Calculated properties

TlScSe2 in R-3m | r²SCAN+rVV10 | formation energy: -1.46 eV per atom
Tl2ThTe3 (thallium thorium telluride) in P63/mcm, No. 193 | r²SCAN+rVV10 | calculated band gap: 1.70 eV
Cs3PS4 in Pnma, No. 62 | r²SCAN | volume: 34.1 Å³ per atom
Be7O6S in P63, No. 173 | HSE | calculated least direct gap: 7.82 eV
Sc6MgN2 in P-3m1 | r²SCAN | volume: 18.6 Å³ per atom
Y3Ni2Si2I in P63/mmc, No. 194 | r²SCAN | shear modulus: 38 GPa | Young's modulus: 97 GPa
MgSc5Nb6O24 (magnesium scandium niobium oxide) in P1, No. 1 | r²SCAN | volume: 11.6 Å³ per atom
CsCuSnS3 (cesium copper tin sulfide) in P-4m2, No. 115 | r²SCAN+rVV10, with faces that a learned potential relaxed and DFT didn't | formation energy of a 5 nm particle, from slabs that a learned potential relaxed and DFT didn't: -0.718 eV per atom
Bi2O3 (bismuth oxide) in R3, No. 146, (02-21) face | r²SCAN | surface energy: 0.46 J/m²
YZr2N (yttrium zirconium nitride) in Cmmm, No. 65 | r²SCAN | magnetic moment: 0.00 μB per atom
rhombohedral GeSe | vdW-DF-cx | magnetic moment: 0.00 μB per atom
Y11AgNb3IO28(101) in P2, No. 3 | r²SCAN (remark: may be polar) | surface energy: 0.93 J/m²
SrSO4 in P21/c, (100) surface, against: SiC | band alignment (HSE06, as a correction to r²SCAN) | barrier for electrons from cubic SiC by HSE06: 3.70 eV | barrier for holes from cubic SiC by HSE06: 2.09 eV | limiting barrier from cubic SiC by HSE06 at the most stable face: 2.09 eV
PrNiSn3 in Cmmm | r²SCAN | shear modulus: 47 GPa | Young's modulus: 118 GPa
CsY3Te4 (cesium yttrium telluride) in R-3m, No. 166 | r²SCAN+rVV10 | volume: 34.0 Å³ per atom
GaAlN2 (gallium aluminum nitride) in Pna21, No. 33, (320) face | r²SCAN | surface energy: 2.23 J/m²
RbSbS3 in Pbcm | r²SCAN+rVV10 | magnetic moment: 0.00 μB per atom
TaN (tantalum nitride) in Pm, No. 6 | r²SCAN, harmonic | lowest optical phonon at Γ (negative if imaginary) by r2SCAN: 96 cm⁻¹ | highest phonon at Γ without the LO shift by r2SCAN: 733 cm⁻¹ | lowest phonon among the waves that double the cell (negative if imaginary) by r2SCAN: 52 cm⁻¹ | most imaginary phonon (negative, or 0 if there is none) by r2SCAN: 0 cm⁻¹ | top of the phonon spectrum by r2SCAN: 746 cm⁻¹ | mean phonon frequency by r2SCAN: 391 cm⁻¹
KLiSbH in P4/nmm | r²SCAN+rVV10 | magnetic moment: 0.00 μB per atom
Pb2Sc5Zr2N6 in P63/mmc, (0001) surface | r²SCAN+rVV10 | surface energy: 0.44 J/m²
NiCoTe4 (nickel cobalt telluride) in P2/m, No. 10 | r²SCAN | formation energy: -0.16 eV per atom
B2C3N6 in R-3c, No. 167 | a calculation of effective masses (r²SCAN on HSE06's structure, without spin-orbit coupling) (remark: or more) | hole mass in the heaviest direction: 50 mₑ
HfCu6Ga4Al2 in Immm, (010) surface | r²SCAN (remark: on the HfGa4 side of (010), nearest to Ga and Hf) | barrier to splitting adsorbed NH3 in r2SCAN: 1.17 eV | transition-state energy for splitting NH3 in r2SCAN: -0.17 eV | energy of NH3's fragments side by side in r2SCAN: -0.85 eV
Mo3Au2Si6 (molybdenum gold silicide) in I4/mmm, No. 139 | r²SCAN | volume: 14.3 Å³ per atom
Mo4Si7 (molybdenum silicide) in P-4c2, No. 116 | r²SCAN | volume: 14.4 Å³ per atom
NaLi5Ga7AlSb2Te12 in P1 | HSE | calculated band gap: 2.02 eV
Ba2CdAs2 (barium cadmium arsenide) in Pmmn, No. 59 | HSE | calculated least direct gap: 0.99 eV
CsCuMo3O10 (cesium copper molybdenum oxide) in P21/m, No. 11 | r²SCAN+U | calculated least direct gap: 0.99 eV
La3GaHf5Se3S10 in C2/m, No. 12 | r²SCAN | bulk modulus: 45 GPa
TaWTcC2N in Amm2, No. 38 | GGA-PBEsol | formation energy: -0.48 eV per atom
Ti-Nb-Al compound TiNbAl2 in Cmmm, No. 65, (111) face | r²SCAN | work function: 4.09 eV
Pt-Fe-Al compound Pt2FeAl in P4/mmm, No. 123 | r²SCAN (remark: the magnetic order is undecided) | largest atomic moment: 3.32 μB | lead of parallel spins over the best other order: -3 meV per magnetic atom